First-principles data

Task: estimate the MS-PBEl result for a CdScCsCl6(11-20) slab (No. 149) (6.7 Å film).
Answer: ionization potential (IP) 7.6 eV

Q: What does DFT-HSE06 give for a Mg6SSe5(010) slab (No. 12) (11.5 Å film)?
A: The ionization potential (IP) is 5.6 eV.

Task: estimate the r²SCAN+SOC result for the (010) surface of HgZn2O3 (Fdd2) (5.1 Å film).
Answer: ionization potential (IP) 5.9 eV

Q: What does r²SCAN+rVV10+SOC give for a two-dimensional structure of uranium difluoride dioxide (UO2F2) (No. 166) (3 layers)?
A: The ionization potential (IP) is 9.0 eV.

Task: estimate the DFT (LDA) result for a HgPb2O2Cl2(110) slab (No. 12) (7.3 Å film).
Answer: ionization potential (IP) 6.7 eV

Q: What does r²SCAN+D3(BJ) give for an Al3InPAs3(11-20) slab (No. 156) (6.1 Å film)?
A: The ionization potential (IP) is 5.7 eV.

Q: What does WC give for the (010) surface of Sr2ScSbO6 (P21/c) (5.7 Å film)?
A: The ionization potential (IP) is 4.7 eV.

Q: What does DFT (LDA) give for a two-dimensional structure of HgCa2I4 (No. 166) (1 layer)?
A: The ionization potential (IP) is 6.5 eV.

Q: What does DFT-PBEsol give for the (100) surface of FrLiZnPo2 (I-4m2) (4.6 Å film)?
A: The ionization potential (IP) is 4.4 eV.

Q: What does AM05 give for a ZnHgSSe(110) slab (No. 17) (8.1 Å film)?
A: The ionization potential (IP) is 5.6 eV.

Q: What does DFT-HSE06 give for the (100) surface of copper silver sulfide (AgCuS) (No. 62) (4.0 Å film)?
A: The ionization potential (IP) is 3.8 eV.

Task: estimate the DFT-PBEsol result for a Pb2CaTe3(010) slab (No. 71) (9.6 Å film).
Answer: ionization potential (IP) 4.5 eV